{"formula": "CoFe", "sg": "R-3m", "xc": "r2SCAN+rVV10", "magnetization M [μ_B/atom]": 2.4, "experimental value": "CoFe (ordered CsCl type, Pm-3m): saturation moment per atom 2.5 μB (298 K, atomically ordered, approximate value)"}